{"formula": "silanol-terminated SiO2 (α-cristobalite, (101) face) with 4.9 single ≡Si–OH sites per nm²", "case": "C atom (in C7H13N2Zr; bonded to H, 2 C and Zr; one of 5 alike) of the adsorbed product of the step O-Zr(C5H5)(NMe2)2* + NH3 → O-Zr(C5H5)(NH2)(NMe2)* + HNMe2 (earlier: ZrCp(NMe2)3 binds at O-H and loses NMe2 as HNMe2), at a coverage of 0.61/nm²", "xc": "r2SCAN ΔSCF on r2SCAN+rVV10 geometries", "remark": "its lab check passed, but had no case like this; the product may have lower forms", "BE(C 1s) relative to E_vac of the surface prior to adsorption (single-line experimental calibration) [eV]": 290.22}